r²SCAN gives Sr₂MgIrO₆ (No. 12) a maximum local magnetic moment of 1.12 Bohr magnetons, a saturation magnetic polarisation J_s of 0.00 T and a magnetic energy difference ΔE = E_other − E_FM (lowest-energy other order) of -79 meV per magnetic atom.
r²SCAN gives NaY(CO3)2 (I222) a V/N of 16.1 Å³/atom.
r2SCAN+rVV10, from the elastic constants gives Sc3CNF2 (P21/m) a polycrystalline longitudinal sound velocity of 6.20 km s⁻¹, a polycrystalline shear wave velocity v_s of 3.65 km s⁻¹ and a Debye temperature (T_D) derived from the elastic tensor of 442 K.
r2SCAN+rVV10 predicts that CsLiSnF₆ (No. 216) has a V/N of 16.3 Å³/atom.
r2SCAN+rVV10 predicts that K₂PaF₇ (No. 15) has a net magnetic moment μ of 0.00 μB/atom.
mBJ predicts that elpasolite Rb₂NaYF₆ (No. 225) has a calculated mBJ band gap indirectness (E_dir − E_g) of 0.00 eV.
PBEsol+DMFT at 600 K with a fixed double counting predicts that cubic CoSe₂ (No. 205) has a relative DMFT spectral weight of the magnetic ions at the poorer gap edge (taken as 0 for no gap or a gap set by a wide band) of 0.0 % and a DMFT average long-lived local moment per Co atom of 0.7 Bohr magnetons.
PBE+U predicts that Ba2TaMoO6 (Fm-3m) has an ε(0) of 23.5.
r2SCAN+rVV10 gives NpSe₂ (No. 63) a V/N of 25.1 Å³/atom.
r²SCAN gives K₂HgSe₂ (No. 72) an enthalpy of formation of -0.99 eV atom⁻¹.
r²SCAN gives NaScSe₂ (No. 59) a calculated band gap of 1.57 eV.
PBE gives Ta3MnFe2 (P-3m1) a net magnetic moment μ of 0.29 μB/atom.